First-principles data

reaction Ni(cyclo[C(CHCH3)CHCHCHCH])(EtCp)* → Ni(EtCp)* + cyclo[C(CHCH3)CHCHCHCH]* on Ni/Si-terminated NiSi(111)
functional: rev-vdW-DF2
remark: this method missed its lab check; the barrier may be far too high, as the path may not begin at the reactant's lowest pose
E_TS − E_IS, with the adsorbed reactant as initial state: 0.51 eV

pristine Cu(111), reaction [C8H17S]* + Ru(tmm)(CO)3 → [C8H17S]Ru(tmm)(CO)2* + CO (Ru(tmm)(CO)3 = tricarbonyl(trimethylenemethane)ruthenium) at a full inhibitor layer of 1-octanethiol (bound by OctSH → C8H17S* + ½ H2; 6.1 per nm²), less one molecule per cell,, 1.48 nm² supercell, gas pressure 10 Pa
functional: transition-state theory on optB88-vdW//r²SCAN+rVV10
remark: not checked against measurements; a structure isn't fully relaxed; from a constrained structure, not a true saddle; other bonds change too; the final products' energy is unknown; with estimated vibrations
log10 of the net rate per site in s⁻¹ at 150 °C, ignoring competing reactions: -31.8
log10 of the net rate per site in s⁻¹ at 250 °C, ignoring competing reactions: -25.9
log10 of the net rate per site in s⁻¹ at 350 °C, ignoring competing reactions: -21.8

gas-phase EI fragmentation pathway IrF(CO)3 + e⁻ → [IrF(CO)2]⁺ + CO + 2e⁻
functional: PBE0-D3(BJ)//ωB97X-D3(BJ)
remark: not checked against measurements
E_th (thermochemical, 0 K): 11.09 eV

electron-impact cracking of SF2 gas to SF⁺ + F + 2e⁻
functional: B2GP-PLYP-D3(BJ)//ωB97X-D3(BJ)
remark: not checked against measurements
E_th (thermochemical, 0 K): 13.76 eV

gaseous SeCl, name: selenium monochloride
functional: r²SCAN-D4//ωB97X-D3(BJ)
remark: this method's mean absolute error is over its lab check's limit
EA_ad: 2.33 eV

amorphous In-Ga-O with In:Ga = 3:1, Ga atom (bonded to 5 O; 2.67 Å from the defect) at an O vacancy holding one H (charge +1; as H on metal; the missing O was bonded to 1 In and 2 Ga; nearest metals Ga at 2.1 Å, In at 2.3 Å, Ga at 2.7 Å, Ga at 3.3 Å and In at 3.5 Å)
functional: HSE06 on r²SCAN geometries
remark: such values missed their lab check; a learned potential made the glass
C_Q (e²qQ/h) of ⁷¹Ga: 34.9 MHz

electron-induced loss of a singly charged fluorine cation from gas-phase ReF6 leaving neutral ReF5 and 2 free electrons
functional: r²SCAN-D4//ωB97X-D3(BJ)
remark: not checked against measurements
E_th (thermochemical, 0 K): 21.98 eV

Mg2Tl (P-62m, #189)
functional: r2SCAN meta-GGA
lattice parameter a: 8.167 angstrom
c: 3.585 angstrom
measured: a = 8.083, c = 3.68 Å (Fe2P type, powder, Guinier X-ray diffraction)